DFT results

Formula & Symmetry & System & Theory & Remark & Result \\
\hline
CuI surface with (110) orientation & - & reaction Cu* + I* + pyridine(g) → Cu vacancy + CuI(py)(g) (py = pyridine) at a top Cu atom (originally bonded to 3 I), 1.52 nm² supercell & ωB97M-V//r2SCAN+rVV10 & not checked against measurements; includes a rearrangement of the surface; the vacancy's form may be peculiar to r2SCAN+rVV10 & net reaction energy per atom removed 2.15 eV \\
cubic Ge (germanium) & Fd-3m, cubic & sheared along [1-10] on (110), cell otherwise free to relax & r2SCAN meta-GGA & - & shear force per unit deformed area at 1.4% shear strain 0.56 GPa; shear force per unit deformed area at 3.5% shear strain 1.42 GPa; shear force per unit deformed area at 7% shear strain 2.81 GPa; shear force per unit deformed area at 10.5% shear strain 4.07 GPa; shear force per unit deformed area at 14% shear strain 5.15 GPa; shear force per unit deformed area at 17.5% shear strain 5.96 GPa \\
Al substituting for Si in a stack of amorphous SiO2 sandwiched between TiN(001) electrodes, with 1.7 nm⁻² of excess O & - & at interface 1, 2.1 Å away from the last atomic plane of the electrode, bonded to 1×N and 3×O, 8.6×10¹³ cm⁻² & HSE06 hybrid DFT & one site in one model; a hybrid's energy for a metal is a doubtful reference; not checked against measurements & formation energy at the electrode's Fermi level (against fcc Al and Si) -1.43 eV \\
α-cristobalite SiO2(101) with single silanols (one OH per surface Si) at 4.9 per nm² & - & reaction O-H* + YCp3 → O-Y(C5H5)2* + CpH (first ligand exchange), 1.63 nm² supercell & rev-vdW-DF2//r2SCAN+rVV10 & r2SCAN+rVV10 missed its lab check on barriers & energy barrier measured from the adsorbed state 0.59 eV; transition-state energy relative to the separated reactants -0.70 eV; ΔE‡_rev (adsorbed products) 0.64 eV; overall barrier height, largest energy difference between any state and a later, higher one, counting desorption 0.66 eV \\
gaseous CuH & - & name: copper monohydride & binary-encounter-Bethe (BEB) theory on Hartree-Fock orbitals with an ωB97M-V threshold & not checked against measurements; Hartree-Fock's electronic state may differ from DFT's & total ionisation cross section σ_ion for 10 eV electrons 0.0752 Å²; total ionisation cross section σ_ion for 12 eV electrons 0.333 Å²; total ionisation cross section σ_ion for 15 eV electrons 0.773 Å²; total ionisation cross section σ_ion for 20 eV electrons 1.55 Å²; total ionisation cross section σ_ion for 30 eV electrons 2.56 Å²; total ionisation cross section σ_ion for 50 eV electrons 3.44 Å² \\
Al(OH)2(H2O)-NHAl(OH)2(H2O) + HF2⁻ + NH4⁺ reaction (aqueous, Al-N cleavage, AlN cluster model) & - & 3 more waters included explicitly, 1 mol dm⁻³ etchant with its components already associated, metal first takes up the new ligand & LC-ωPBE-D3(BJ)/SMD//B3LYP-D4 & this method missed its lab check; the metal has fewer neighbors than in many solids, so may react far more easily than its film; the metal may hold too few waters; ωB97M-V's barriers on metals are below measured ones; forms with a further bridge, which can be much lower, were left out & activation free energy at 25 °C (largest rise from the reactants or any earlier minimum) 43.8 kJ/mol; log10 of the pseudo-first-order Eyring rate constant per bond in s⁻¹ at 25 °C and 1 mol/L preassociated etchant 5.1 \\
amorphous HfO2 film surface with an areal OH density of 6.7/nm² & - & reaction HfCl4 → HfCl3* + Cl* at a full inhibitor layer of aniline (bound by aniline + OH* → C6H6N* + H2O; 4.2 per nm²), cell footprint 1.19 nm², gas pressure set to 10 Pa & transition-state theory on HSE06-D3(BJ)//r2SCAN+rVV10 & not checked against measurements; an unconfirmed saddle; one patch of a glass that a learned potential made; other bonds change too; with estimated vibrations & log10(k/s⁻¹) from the adsorbed state at 250 °C -5.8 \\
amorphous In-Ga-Zn oxide (In:Ga:Zn = 1:3:6) & - & O atom (of a hydroxyl; neighbours Ga at 1.89 Å (which has 4 O), Zn at 2.00 Å (4 O); H at 0.969 Å; 0.97 Å from the defect) at interstitial H (charge +1; as a hydroxyl; nearest metals Ga at 2.4 Å, Zn at 2.4 Å, Ga at 2.6 Å, In at 2.9 Å and Ga at 3.1 Å) & HSE06 on r2SCAN geometries & such values missed their lab check; a learned potential made the glass & ¹⁷O quadrupolar coupling constant C_Q -6.57 MHz; EFG asymmetry parameter η 0.73 \\
tantalum at the Σ13 (31-40)[0001] symmetric tilt boundary of hexagonal close-packed Ru & - & area per solute atom of 0.83 nm² & r2SCAN meta-GGA & only its sign was checked against measurements; the host has moments that may be an artifact & Rice-Wang change in work of separation per solute atom, solute at its most stable site on either fracture surface (negative if embrittling) 0.44 eV; change in ideal work of separation per area, solute in its most stable free-surface site on either side 0.08 J/m^2 \\
Si0.5Ge0.5(100)-(2×1), with one H on each dimer atom & - & etch step (*Si)2(*SiH)Ge(OH) + H2O(g) → (*Si)2Ge(OH)2 + *SiH2 (H2O breaking the Ge-Si dimer bond), at the Ge that starts bonded to O at 1.81, Si at 2.40, Si at 2.42 and Si at 2.46 Å, whose 2.46 Å bond breaks, 1.22 nm² cell & HSE06-D3(BJ)//r2SCAN+rVV10 & not checked against measurements; one random arrangement of the alloy & reactant adsorption energy (negative if bound) -0.47 eV; reaction energy from separated reactants to product -0.23 eV \\
reaction Ir(hfac)(CO)2* + O* → Ir(CF3C(O)CC(CF3)O)(CO)2* + OH* on Ir(111) & - & hfac: hexafluoroacetylacetonate & rev-vdW-DF2 & this method puts whole depositions too far uphill & reaction energy at infinite separation of the adsorbed species 0.16 eV \\
the gas-phase dissociative ionization e⁻ + ZnCl2(OH2) → ZnCl2 + H2O⁺ + 2 e⁻ & - & - & CCSD(T)//ωB97X-D3(BJ) & not checked against measurements & 0 K thermochemical threshold energy 13.12 eV \\
amorphous InGaZnO4 of low density (5.24 g/cm³) & - & Zn atom (bonded to 4 O; 3.89 Å from the defect) at interstitial H (charge -1; as a hydroxyl; nearest metals Ga at 2.4 Å, Zn at 2.5 Å, Zn at 2.5 Å, In at 2.6 Å and In at 3.1 Å) & r2SCAN meta-GGA & not checked against measurements; a learned potential made the glass; metals trap two of the electrons, and in HSE06 such forms are almost never as stable as charge +1; includes a lasting rearrangement of the glass; without the cell's charged background, about 0.2 eV higher per unit of positive charge; with the core hole its sign may differ & initial-state contribution to the Zn 1s binding energy shift from the average over Zn atoms in the defect-free film -0.13 eV; initial-state contribution to the Zn 1s binding energy shift, referenced to the same atom with no defect present 0.02 eV \\
testibiopalladite (PdSbTe) & - & DFT-r2SCAN optimised crystal structure & LAK & - & ρ₀ × λ, isotropic constant electron mean free path 20.6 ×10⁻¹⁶ Ω m² \\
amorphous In-Ga oxide (In:Ga = 1:2) & - & In atom (bonded to 6 O; to 5 O without the defect; 3.14 Å from the defect) at interstitial H (charge +1; as a hydroxyl; nearest metals Ga at 2.5 Å, In at 2.6 Å, In at 2.6 Å, In at 2.9 Å and In at 2.9 Å) & LAK on r2SCAN geometries & such values missed their lab check, which had only other elements; a learned potential made the glass; includes a lasting rearrangement of the glass & ¹¹⁵In quadrupolar coupling constant C_Q 111 MHz \\
B2 ruthenium monoaluminide & - & iridium incorporated on the ruthenium sublattice (IrRu) & r2SCAN meta-GGA & not checked against measurements & elastic dipole P, with Pij = P δij (positive for expansion of the host) 0.1 eV \\
gaseous AlFBr2 & - & - & HSE06-D3(BJ)//r2SCAN+rVV10 & only r2SCAN+rVV10 has a lab check's verdict & ΔE_dimerization per dimer (negative if bound) -1.92 eV \\
gaseous BH2F & - & - & PBE0-D3(BJ) & - & permanent electric dipole moment 0.75 D; ε_HOMO -9.34 eV; calculated E_LUMO − E_HOMO 8.09 eV; ZPE correction to the electronic energy 59.1 kJ/mol; S°(298 K) 223 J/(mol K); strongest IR band position (harmonic) 1358 cm⁻¹ \\
hydrogen interstitial (H_i) in amorphous Ga-Zn oxide with Ga:Zn = 1:1 & - & in charge state +1, bonded as H–O(Zn)3 with O–Zn distances 1.98, 2.02, 2.06 Å, next O 1.62 Å from H & r2SCAN meta-GGA & a learned potential made the glass; this method's wavenumbers just missed their lab check & ν_O-H (harmonic) 2947 cm⁻¹; O–H distance 1.002 Å; net Bader charge of H 0.61 e \\
Mo/o-Hf0.5Zr0.5O2/Mo stack in short circuit ((001)-oriented Pca2_1 film, (110)-oriented metal) & - & 8 cation planes thick, ordered alloy, bcc Mo strained to fit the film, abrupt single-domain model, polarization counted from cubic fluorite, with Ti in place of all the outermost cations at its top interface & PBEsol with a finer k-mesh on r2SCAN+rVV10 geometries & not checked against measurements & excess energy of the P↑ state over the P↓ state -0.57 J/m^2 \\
wurtzite-type AlN with lutetium substituted on 16.7% of the cation sites & - & film orientation (0001), biaxial strain -1%, one Al40Lu8N48 SQS, switching path: uniform, via layered hexagonal & r2SCAN+rVV10 & not checked against measurements & switching barrier Eb 456.0 meV per formula unit; energy difference between the reversed and initial states at fixed dopant positions 3.6 meV per formula unit; spontaneous polarisation along c, taken as half the switched charge 127.3 μC/cm2 \\
(110)-oriented all-bcc Mo/Nb/Mo sandwich with a spacer of 4 Nb monolayers & - & stacking listed from the bottom, up to 3.1% strain, close-packed rows aligned & DFT (PBEsol) & the same calculation in r2SCAN missed its lab check; an idealized interface & adhesion energy between the niobium layer and the upper molybdenum 5.74 J/m^2 \\
Cl atom loss from gaseous RhCl(CO) to form Rh(CO) & - & - & ωB97M-V//ωB97X-D3(BJ) & not checked against measurements; a ground state's spin is unsure & ΔE_diss(0 K) 3.28 eV \\
gaseous HfCpH2 & - & name: (cyclopentadienyl)dihydridohafnium & ωB97X-D3(BJ) & - & Hirshfeld spin population on each terminal H atom bonded to the central Hf 0.01 \\
a free-standing (011) film of 7 cation layers cut from monoclinic (P21/c) Hf0.5Zr0.5O2 & - & Hf and Zr in alternate planes, bare & r2SCAN+rVV10 & not checked against measurements; the k-mesh can miss a band edge & ionisation energy on the higher-vacuum-level side 6.43 eV; E_vac − E_VBM at the surface with the lower E_vac 6.03 eV; depth of the conduction band minimum below the higher of the two surface vacuum levels 2.47 eV; electron affinity χ at the face with the lower vacuum level 2.07 eV; calculated band gap (counting any surface states) 3.95 eV \\
amorphous Ta2O5 film surface with an areal OH density of 4.7/nm² & - & tetrakis(dimethylamido)hafnium adsorbed on a full inhibitor layer of ethanol (bound by EtOH + OH* → C2H5O* + H2O; 4.7 per nm²), less one molecule per cell,, cell footprint 1.27 nm², gas pressure set to 10 Pa & transition-state theory on optB88-vdW//r2SCAN+rVV10 & not checked against measurements; one patch of a glass that a learned potential made; the slab has a lower form; with estimated vibrations & log₁₀ of the equilibrium fractional surface coverage of the undissociated molecule at 250 °C, reactions excluded -2.8 \\
gas-phase reaction AlHF2 → AlF2 + H & - & - & rev-vdW-DF2//PBE0-D3(BJ) & not checked against measurements & ΔrH(298 K) 346.2 kJ/mol \\
amorphous In2O3 & - & In atom (bonded to 6 O; 3.60 Å from the defect) at an O vacancy (charge +2; the missing O was bonded to 3 In; nearest metals In at 2.2 Å, In at 2.4 Å, In at 2.6 Å, In at 3.2 Å and In at 3.6 Å) & HSE06 on r2SCAN geometries & such values missed their lab check, which had only other elements; a learned potential made the glass & ¹¹⁵In quadrupolar coupling constant C_Q 230 MHz \\
solid Rh(C5H4NO2)(CO)2 (C5H4NO2 has SMILES O=c1ccccn1[O-]) & - & molecular crystal, space group P21/c, 4 formula units per primitive cell & rev-vdW-DF2 & - & volumetric mass density 2.255 g/cm^3; cell edge length parallel to the unique axis 10.828 Å \\
Pd_Se in free-standing monolayer 2H-WSe2 & - & - & r2SCAN+rVV10 & a lower bound, as the guest's own compounds aren't counted; not checked against measurements & formation energy at q = 0 under tungsten-rich conditions with face-centered cubic palladium as the Pd source 1.85 eV; formation energy at q = 0 under selenium-rich conditions with face-centered cubic palladium as the Pd source 2.66 eV \\
Ti(NH3)Br(a) → TiBr(a) + NH3(a), TiN(100), N/Ti termination & - & - & rev-vdW-DF2 & this method missed its lab check & transition-state energy relative to the adsorbed reactant 0.56 eV \\
gaseous MoMe(CO) & - & name: carbonyl(methyl)molybdenum & binary-encounter-Bethe (BEB) theory on Hartree-Fock orbitals with an ωB97M-V threshold & not checked against measurements; Hartree-Fock's electronic state may differ from DFT's & total electron-impact ionization cross section at the peak 11.4 Å²; electron energy at the ionization cross section maximum 72 eV \\